Au (Fm-3m), Sn on Au's site at the coherent twin boundary on (111), relative to its site in the bulk
functional: PBEsol on rescaled r2SCAN geometries (VASP)
remark: not checked against measurements
E_site at d = 0.0 Å from the fault center (hexagonal layer): -0.063 eV
E_seg (cubic stacking, 2.4 Å from the fault midplane): -0.049 eV